[r²SCAN with a full core hole] amorphous InGaZnO4 (cooled at 3 K/ps), O atom (neighbours Zn at 1.88 Å (which has 4 O), Ga at 1.91 Å (5 O), In at 2.09 Å (6 O)), defect-free, quenched sample 3, 1 eV broadening, energy scale calibrated to ZnO's measured peak (remark: not checked against measurements; a learned potential made the glass): cross section at the 1st of 2 maxima in the O K-edge NEXAFS spectrum = 0.89 Mb, X-ray absorption cross-section σ at the 2nd of 2 O K-edge peaks = 1.08 Mb